First-principles data

Crystal & Symmetry & Case & lab value & Functional & Remark & Surface energy [J/m²] \\
\hline
scheelite zirconium germanate (001) surface & - & 13.2 Å thick layer & - & GGA-PBEsol & - & 1.09 \\
Th2CeO6 (001) surface & #71 & 17.5 Å thick layer & - & SevenNet-l3i5 (machine-learned potential) & - & 1.16 \\
LiBeAs (100) surface & #129 & 9.4 Å thick layer & - & r2SCAN+D3(BJ) & doubtful: it includes the strain energy of another functional's geometry & 0.87 \\
rhombohedral bismuth (11-20) surface & - & 11.4 Å thick layer & Bi (phase not stated): mean surface energy = 0.501 J/m² (509 to 518 K) & MACE-MPA-0 (machine-learned potential) & - & 0.32 \\
CuPN2 & I-42d & (110) surface, 4.6 Å film & - & PET-OMAD-S (machine-learned potential) & - & 1.61 \\
cadmium sulfide (11-20) surface & #194 & 15.3 Å thick layer & - & vdW-DF-cx & doubtful: it includes the strain energy of another functional's geometry & 0.65 \\
Ge2SiC & P3m1 & (11-20) surface, 8.7 Å film & - & r²SCAN & doubtful: it includes the strain energy of another functional's geometry & 0.39 \\
Zr3C2 (0001) surface & #167 & 10.7 Å thick layer & - & GGA-PBE & doubtful: it includes the strain energy of another functional's geometry & 1.20 \\
CrFeNiCu & P4mm & (110) surface, 5.2 Å film & - & GGA-PBEsol & doubtful & 2.45 \\
aluminum antimonide (110) surface & #216 & 8.7 Å thick layer & - & GGA-PBE & doubtful: it includes the strain energy of another functional's geometry & 0.54 \\
zircon-type hafnium silicate (110) surface & - & 7.0 Å thick layer & - & GGA-PBE & doubtful: it includes the strain energy of another functional's geometry & 1.18 \\
Co2Si-type dinickel germanide (010) surface & - & 5.7 Å thick layer & - & GGA-PBEsol & - & 1.84 \\
LaSn2 & Cmmm & (100) surface, 9.1 Å film & - & revPBE & doubtful: it includes the strain energy of another functional's geometry & 0.59 \\
monoclinic zirconia (010) surface & - & 5.2 Å thick layer & ZrO2 (monoclinic, P21/c): mean surface energy = 2.9 J/m² (surface enthalpy, hydrated surface, averaged over facets, calorimetry on nanoparticles) & revPBE & doubtful: it includes the strain energy of another functional's geometry & 2.19 \\
ordered Ta0.5Nb0.5P2 (010) surface & #8 & 4.9 Å thick layer & - & GGA-PBE & doubtful: it includes the strain energy of another functional's geometry & 1.97 \\
hexagonal yttrium oxysulfide (11-20) surface & #164 & 7.5 Å thick layer & - & DFT-LDA & doubtful: it includes the strain energy of another functional's geometry & 1.42 \\
RbPb2AsBr2 (11-20) surface & #187 & 8.6 Å thick layer & - & optB88-vdW & doubtful: it includes the strain energy of another functional's geometry & 0.42 \\
Na3ClI2 (11-20) surface & #164 & 4.4 Å thick layer & - & BLYP & doubtful: it includes the strain energy of another functional's geometry & 0.11 \\
ScInAl2N4 & R-3m & (11-20) surface, 6.2 Å film & - & GGA-PBE & - & 1.90 \\
KTlCl2 & P-3m1 & (10-10) surface, 15.0 Å film & - & GGA-PBEsol & - & 0.15 \\
tungsten (110) surface & #229 & 4.5 Å thick layer & W (Im-3m): mean surface energy = 2.8 J/m² (crystal-vapor) & optB88-vdW & doubtful: it includes the strain energy of another functional's geometry & 3.19 \\
InSc2N3 (001) surface & #71 & 9.6 Å thick layer & - & DFT-LDA & - & 2.95 \\
ordered Ta0.5Nb0.5As0.5P0.5 (100) surface & #44 & 8.4 Å thick layer & - & PET-OMAD-S (machine-learned potential) & - & 2.55 \\
ordered W0.2Mo0.8 (010) surface & #69 & 6.6 Å thick layer & - & PET-OMAD-S (machine-learned potential) & - & 3.17 \\